crystal & case & method & remark & d(I–H) at the transition state for the bond being cleaved [Å] & magnitude of the imaginary vibrational wavenumber at the saddle point, slab kept rigid [cm^-1] & net Bader charge of the adsorbate at the transition state [e] & ZPE correction to the forward barrier [eV] \\
\hline
the reaction HI* → H* + I* on Ir(111) precovered with 3.1 acac per nm² & 1.61 nm² cell, acac: acetylacetonate & rev-vdW-DF2 & the layer has a lower arrangement that the search missed; the barrier may be far too high, as the path may not begin at the reactant's lowest pose; the layer rearranges into a higher form than its reference, and a lower one may exist; the search may have missed a lower arrangement of the layer; the saddle is mainly another motion than the bond's breaking & 1.65 & 253 & 0.16 & -0.01 \\